First-principles data

Q: What does DFT (r2SCAN) give for PuLi$_2$O$_3$ in Cmmm, orthorhombic?
A: The density is 6.84 g/cm³, the energy above competing phases is 35 meV/atom and the cohesive energy is 5.23 eV/atom.